r2SCAN+rVV10 gives K3PrDy2Te6 [C2/m] a first-neighbor distance r(Dy–Te) of 3.10 Å, a first-neighbor distance r(Pr–Te) of 3.19 Å and a first-neighbor distance r(K–Te) of 3.43 Å. r2SCAN gives SrC2 [C2/m] an E_form of -0.14 eV per atom. In the lab, SrC2 (tetragonal, I4/mmm) shows a formation enthalpy of -84.5 kJ/mol (298 K).